Computed values

According to r²SCAN, V_O defect in a stack of m-HfO2(010) sandwiched between TiN(001) electrodes, with added O at an areal density of 3.7 nm⁻² (4.3 angstrom from the electrode's outer atomic plane at interface no. 2, inside monoclinic HfO2, bonding partners 4 Hf, 9.4×10¹³ per square centimetre) (remark: one site in one model; includes a wider rearrangement of the stack; not checked against measurements) has a defect formation energy at the electrode Fermi level, referenced to O2 molecules of 5.37 eV, a ΔE_scav for this O taking an inner N site of the electrode, with the N displaced towards or into the interface, negative if favorable of 6.29 eV, an energy change on transferring O from this site to a pre-existing N vacancy in the gate metal (negative if favorable) of 1.02 eV and a ΔE(O: this site → nearer interface), negative if favorable of 3.01 eV.